At the r2SCAN molecular dynamics level, the recoil ejection of F from the surface of Si(110), with one H on each top Si atom, then modified (H replaced by F: 9.6 per nm²) (kick along the outward normal to the F atom, which has 1 F-Si bond to the surface and lies 0.05 Å below the highest atom, 1.25 nm² cell at 0 K, one trajectory after a recoil of 7.238 eV) shows an increase in potential energy at t = 6.52 fs of 1.42 eV, an increase in potential energy at t = 14.16 fs of 3.07 eV, an increase in potential energy at t = 23.58 fs of 4.29 eV, an increase in potential energy at t = 35.4 fs of 5.14 eV, an increase in potential energy at t = 49.9 fs of 5.77 eV and an increase in potential energy at t = 70.04 fs of 6.11 eV.